Calculated properties

tetragonal CdSnSTe (I-4m2) was studied in PET-OMat-S (machine-learned potential) (remark: without LO-TO splitting), where its ω_max(Γ) equals 178 cm⁻¹.